We ran r2SCAN ΔSCF on r2SCAN+rVV10 geometries on a C atom (bonded to 2 H, O and C) of intact adsorbed SiMe3(OEt) on OH-terminated m-HfO2(-111) (terminal OH: 2.3 nm⁻², bridging OH: 2.3 nm⁻²) (adsorbed at a surface density of 0.76 × 10¹⁴ per cm²) (remark: its lab check passed, but had no case like this) and found that its BE(C 1s) relative to E_vac of the surface prior to adsorption (single-line experimental calibration) is 291.65 eV. When a C atom (in C3H9Si; bonded to 3 H and Si; one of 3 alike) of the adsorbed product of the step O-H* + SiMe3Cl → O-SiMe3* + HCl on SiO2(101) (α-cristobalite, single SiOH: 4.9 nm⁻²) (adsorbed at a surface density of 0.61 × 10¹⁴ per cm²) is calculated with HSE06 ΔSCF on r2SCAN+rVV10 geometries (remark: its lab check passed, but had no case like this; the product may have lower forms), the BE(C 1s) relative to E_vac of the surface prior to adsorption (single-line experimental calibration) is 289.61 eV. We ran PBEsol ΔSCF on r2SCAN+rVV10 geometries on a C atom (in C2H6Ga; bonded to 3 H and Ga, and to Ti of the surface; one of 2 alike) of reacted GaMe3 (split into C2H6Ga (on Si and Ti) and CH3 (on Si and Ti)) on bare C54-TiSi2(001) (coverage 0.64 per nm²) (remark: its lab check passed, but had no case like this; the thin slab distorts; the surface is metastable, as it has a lower form; other products may be lower) and found that its Fermi-referenced C 1s XPS binding energy calibrated to a single measured peak is 284.50 eV. When a C atom (in CF; bonded to F, and to 3 Ru of the surface) of reacted CF2 (split into CF (on Ru) and F (on Ru)) on Ru(0001)-(2×2) with 0.25 ML of O in hcp sites (adsorbed at a surface density of 0.99 × 10¹⁴ per cm²) is calculated with RPBE ΔSCF on r2SCAN+rVV10 geometries (remark: its lab check passed, but had no case like this; other products may be lower), the Fermi-referenced C 1s XPS binding energy calibrated to a single measured peak is 285.01 eV. When a C atom (in C4H11NSi; bonded to H, N and C) of the adsorbed product of the step N-SiH2(NEt2)* + H → N-SiH2(NEtCHMe)* + H2 (earlier: SiH2(NEt2)2 binds at N-H and loses NEt2 as HNEt2) on β-Si3N4(0001) (6.0 NH2/nm², 6.0 NH/nm²) (adsorbed at a surface density of 0.67 × 10¹⁴ per cm²) is calculated with HSE06 ΔSCF on r2SCAN+rVV10 geometries (remark: its lab check passed, but had no case like this; the product may have lower forms; about the mean of a spin-split line), the BE(C 1s) relative to E_vac of the surface prior to adsorption (single-line experimental calibration) is 289.17 eV. We ran r2SCAN ΔSCF on r2SCAN+rVV10 geometries on a C atom (in C4H10Al; bonded to 2 H, C and Al; one of 2 alike) of reacted AlEt3 (split into C4H10Al (on Ge) and C2H5 (on Si)) on hydrogen-passivated Si0.5Ge0.5(100)-2×1 surface (one H on each dimer atom) (adsorbed at a surface density of 0.82 × 10¹⁴ per cm²) (remark: its lab check passed, but had no case like this; one random arrangement of the alloy; other products may be lower) and found that its BE(C 1s) relative to E_vac of the surface prior to adsorption (single-line experimental calibration) is 288.42 eV. We ran RPBE ΔSCF on r2SCAN+rVV10 geometries on a C atom (bonded to 2 H, N and C; one of 6 alike) of gaseous (tert-butylimido)tris(diethylamido)tantalum (Ta(NtBu)(NEt2)3) (isolated molecule) (remark: its lab check passed, but lacked some of these elements) and found that its C 1s photoelectron peak position on a vacuum-referenced binding-energy scale calibrated with one experimental line is 290.60 eV and its carbon 1s core-electron binding energy shift (ΔCEBE) from C bonded to 4 H in gaseous CH4 is -0.24 eV. When a C atom (bonded to H, 2 C and Mg; one of 2 alike) of intact adsorbed MgCp2 on bare, unpassivated amorphous InGaZnO4 (adsorbed at a surface density of 0.86 × 10¹⁴ per cm²) is calculated with r2SCAN ΔSCF on r2SCAN+rVV10 geometries (remark: its lab check passed, but had no case like this; one small patch, and a learned potential made the glass; partly dissociated, with a bond stretched by over 18%; at best metastable, as a reacted form is lower), the BE(C 1s) relative to E_vac of the surface prior to adsorption (single-line experimental calibration) is 289.57 eV. When a C atom (in C9H17N2Zr; bonded to H, 2 C and Zr; one of 5 alike) of the adsorbed product of the step O-H* + ZrCp(NMe2)3 → O-Zr(C5H5)(NMe2)2* + HNMe2 on hydroxylated monoclinic ZrO2(-111), with 4.5 bridging OH per nm² (coverage 0.75 per nm²) is calculated with HSE06 ΔSCF on r2SCAN+rVV10 geometries (remark: its lab check passed, but had no case like this; the product may have lower forms), the BE(C 1s) relative to E_vac of the surface prior to adsorption (single-line experimental calibration) is 289.30 eV. We ran r2SCAN ΔSCF on r2SCAN+rVV10 geometries on a C atom (bonded to 3 H and C) of gaseous propionic acid (EtCOOH) (isolated gas-phase molecule) and found that its C 1s photoelectron peak position on a vacuum-referenced binding-energy scale calibrated with one experimental line is 290.94 eV, its carbon 1s core-electron binding energy shift (ΔCEBE) from C bonded to 4 H in gaseous CH4 is 0.10 eV, its ΔBE_initial(C 1s) vs. C bonded to 4 H in CH4(g) is 0.51 eV and its screening term in ΔE_B(C 1s) relative to C bound to 4 H in CH4(g) is -0.41 eV. We ran r2SCAN ΔSCF on r2SCAN+rVV10 geometries on a C atom (bonded to 3 H and C; C-C 1.53 Å) of intact adsorbed Ru(EtCp)2 on bare Ir(111) (coverage 0.98 per nm²) (remark: its lab check passed, but had no case like this; partly dissociated, with a bond stretched by over 18%; at best metastable, as a reacted form is lower; the hole is probably overscreened in this small cell; a charge-transfer final state, so the main line may lie higher) and found that its Fermi-referenced C 1s XPS binding energy calibrated to a single measured peak is 285.76 eV. When a C atom (in C2H5Zn; bonded to 3 H and C) of reacted ZnEt2 (split into C2H5Zn (on W) and C2H5 (on W)) on clean (110) surface of tungsten (adsorbed at a surface density of 0.88 × 10¹⁴ per cm²) is calculated with RPBE ΔSCF on r2SCAN+rVV10 geometries (remark: its lab check passed, but had no case like this; other products may be lower; a charge-transfer final state, so the main line may lie higher), the Fermi-referenced C 1s XPS binding energy calibrated to a single measured peak is 284.37 eV. When a C atom (in C2H5; bonded to 2 H and C, and to 2 Mo of the surface) of reacted ZnEt2 (split into C2H5Zn (on Mo) and C2H5 (on Mo)) on Mo(110), with half a layer of O in threefold hollows (2×1) (coverage 0.89 per nm²) is calculated with PBEsol ΔSCF on r2SCAN+rVV10 geometries (remark: its lab check passed, but had no case like this; other products may be lower), the Fermi-referenced C 1s XPS binding energy calibrated to a single measured peak is 283.65 eV. When a C atom (bonded to H, 2 C and Ir; C-C 1.42 to 1.44 Å, C-Ir 2.28 Å; one of 2 alike) of gaseous (1,5-cyclooctadiene)(ethylcyclopentadienyl)iridium (Ir(EtCp)(cod)) (isolated gas-phase molecule) is calculated with PBEsol ΔSCF on r2SCAN+rVV10 geometries (remark: its lab check passed, but lacked some of these elements), the C 1s photoelectron peak position on a vacuum-referenced binding-energy scale calibrated with one experimental line is 290.06 eV and the carbon 1s core-electron binding energy shift (ΔCEBE) from C bonded to 4 H in gaseous CH4 is -0.78 eV. When a C atom (in C8H10O2Ru; bonded to 2 H, C and Ru; one of 2 alike) of the adsorbed product of the step Ru(dmbd)(CO)3 → Ru(dmbd)(CO)2* + CO* (dmbd = 2,3-dimethylbutadiene) on clean (0001) surface of cobalt (adsorbed at a surface density of 1.19 × 10¹⁴ per cm²) is calculated with PBEsol ΔSCF on r2SCAN+rVV10 geometries (remark: its lab check passed, but had no case like this; the product may have lower forms), the Fermi-referenced C 1s XPS binding energy calibrated to a single measured peak is 283.53 eV. We ran PBEsol ΔSCF on r2SCAN+rVV10 geometries on a C atom (bonded to 2 H, N and C) of gaseous (3-aminopropyl)triethoxysilane (APTES) (isolated gas-phase molecule) and found that its C 1s photoelectron peak position on a vacuum-referenced binding-energy scale calibrated with one experimental line is 290.97 eV and its carbon 1s core-electron binding energy shift (ΔCEBE) from C bonded to 4 H in gaseous CH4 is 0.13 eV. When a C atom (in C2H5Ga; bonded to 2 H, C and Ga) of reacted GaEt3 (split into C2H5Ga (on Rh) and 2 × C2H5 (on Rh)) on clean (111) surface of rhodium (adsorbed at a surface density of 1.01 × 10¹⁴ per cm²) is calculated with PBEsol ΔSCF on r2SCAN+rVV10 geometries (remark: its lab check passed, but had no case like this; other products may be lower), the Fermi-referenced C 1s XPS binding energy calibrated to a single measured peak is 283.98 eV. When a C atom (bonded to 3 H and O) of intact adsorbed MeOH on bare TiN(100) (coverage 0.86 per nm²) is calculated with RPBE ΔSCF on r2SCAN+rVV10 geometries (remark: its lab check passed, but had no case like this), the Fermi-referenced C 1s XPS binding energy calibrated to a single measured peak is 287.69 eV. When a C atom (bonded to 3 H and C) of intact adsorbed BuSH on pristine RuAl(110) (adsorbed at a surface density of 1.00 × 10¹⁴ per cm²) is calculated with RPBE ΔSCF on r2SCAN+rVV10 geometries (remark: its lab check passed, but had no case like this; at best metastable, as a reacted form is lower), the Fermi-referenced C 1s XPS binding energy calibrated to a single measured peak is 284.53 eV. We ran HSE06 ΔSCF on r2SCAN+rVV10 geometries on a C atom (bonded to 4 F) of intact adsorbed CF4 on bare α-Al2O3(0001) (coverage 0.73 per nm²) (remark: its lab check passed, but had no case like this; less sure, as electrons probably drifted into a level that the hole pulls down) and found that its BE(C 1s) relative to E_vac of the surface prior to adsorption (single-line experimental calibration) is 301.85 eV. When a C atom (in C2H5S; bonded to 2 H, C and S) of reacted EtSH (split into C2H5S (on In) and H (on O)) on bixbyite In2O3 exposing an adsorbate-free (111) plane (adsorbed at a surface density of 0.56 × 10¹⁴ per cm²) is calculated with r2SCAN ΔSCF on r2SCAN+rVV10 geometries (remark: its lab check passed, but had no case like this; other products may be lower), the BE(C 1s) relative to E_vac of the surface prior to adsorption (single-line experimental calibration) is 290.51 eV. We ran r2SCAN ΔSCF on r2SCAN+rVV10 geometries on a C atom (bonded to H, N and C; one of 2 alike) of gaseous pyrrole (isolated molecule) and found that its C 1s photoelectron peak position on a vacuum-referenced binding-energy scale calibrated with one experimental line is 290.76 eV, its carbon 1s core-electron binding energy shift (ΔCEBE) from C bonded to 4 H in gaseous CH4 is -0.08 eV, its ΔBE_initial(C 1s) vs. C bonded to 4 H in CH4(g) is 1.06 eV and its screening term in ΔE_B(C 1s) relative to C bound to 4 H in CH4(g) is -1.14 eV. We ran r2SCAN ΔSCF on r2SCAN+rVV10 geometries on a C atom (bonded to 2 H and 2 C; one of 2 alike) of gaseous (di-sec-butylamino)silane (SiH3(NsBu2)) (isolated gas-phase molecule) and found that its C 1s photoelectron peak position on a vacuum-referenced binding-energy scale calibrated with one experimental line is 290.26 eV, its carbon 1s core-electron binding energy shift (ΔCEBE) from C bonded to 4 H in gaseous CH4 is -0.58 eV, its ΔBE_initial(C 1s) vs. C bonded to 4 H in CH4(g) is 0.45 eV and its screening term in ΔE_B(C 1s) relative to C bound to 4 H in CH4(g) is -1.03 eV. When a C atom (bonded to 3 H and C; one of 3 alike) of gaseous tert-butanethiol (tBuSH) (isolated gas-phase molecule) is calculated with PBEsol ΔSCF on r2SCAN+rVV10 geometries, the C 1s photoelectron peak position on a vacuum-referenced binding-energy scale calibrated with one experimental line is 290.61 eV and the carbon 1s core-electron binding energy shift (ΔCEBE) from C bonded to 4 H in gaseous CH4 is -0.23 eV. When a C atom (in C2H5Zn; bonded to 3 H and C) of reacted ZnEt2 (split into C2H5Zn (on Al) and C2H5 (on Al)) on clean (111) surface of aluminum (adsorbed at a surface density of 0.91 × 10¹⁴ per cm²) is calculated with RPBE ΔSCF on r2SCAN+rVV10 geometries (remark: its lab check passed, but had no case like this; other products may be lower; a charge-transfer final state, so the main line may lie higher), the Fermi-referenced C 1s XPS binding energy calibrated to a single measured peak is 284.61 eV. We ran r2SCAN ΔSCF on r2SCAN+rVV10 geometries on a C atom (bonded to H, 2 C and Hf; one of 5 alike) of intact adsorbed HfCp(NMe2)3 on clean Si(100)-p(2×2) surface with asymmetric dimers (adsorbed at a surface density of 0.85 × 10¹⁴ per cm²) (remark: its lab check passed, but had no case like this; partly dissociated, with a bond stretched by over 18%; less sure, as electrons probably drifted into a level that the hole pulls down) and found that its BE(C 1s) relative to E_vac of the surface prior to adsorption (single-line experimental calibration) is 290.36 eV.